crystal; space group; case; functional; remark; result
VNbTaN3; R3, No. 146; -; DFT-r2SCAN; -; "unit cell dimension a 5.005 angstrom; unit cell dimension c 8.419 angstrom"
Ge2AsP; -; Si substituting for As (Si(As)) (site 3 of 3) in a sheet, 16.7% Si doping; HSE03; doubtful; E_vac − E_VBM 5.78 eV